Q: What does DFT-PBEsol give for Ti2WZn (Fm-3m, #225)?
A: The bulk modulus is 166 GPa.

Task: estimate the DFT-PBEsol result for L12 ZrRh3 (Pm-3m, #221) ((111) biaxial strain, ε = +1.2%).
Answer: density of states within about 0.2 eV of the Fermi level 0.904 states/eV per atom, mean Fermi velocity 4.282 10⁵ m/s, energy relative to the unstrained cell 6.547 meV/atom and mean in-plane stress, positive in tension 5.665 GPa

Task: estimate the vdW-DF3-opt1 result for NaAgLiSb (P63mc, #186) ((0001) biaxial strain, ε = +1%).
Answer: volume 21.8 Å³ per atom

Q: What does r²SCAN+D3(BJ)-ATM give for RbCsAg2Au2P2 (C2)?
A: The hole mass (harmonic mean over directions) is 0.306 m_e and the highest zone-centre vibration of the computed cell is 432.6 cm⁻¹.

Q: What does DFT (LDA) give for Mg2SnZn2Te5 (Imm2, #44)?
A: The theoretical band gap is 0.89 eV.

Q: What does DFT-r2SCAN give for AlBAs2 (R3m, #160) (-1% [1-100] uniaxial strain)?
A: The volume is 18.2 Å³ per atom.

Task: estimate the PET-OMAD-S (machine-learned potential) result for ordered Hf0.25Zr0.75P (Pm-3m, #221).
Answer: longitudinal speed of sound in a polycrystal 5.785 km/s, transverse speed of sound in a polycrystal 3.021 km/s and elastic Debye temperature 385.5 K

Task: estimate the DFT (LDA) result for CuSiP2 (I-42d, #122) (using the CuGeP2 cell parameters).
Answer: density of states within about 0.2 eV of the Fermi level 0.538 states/eV per atom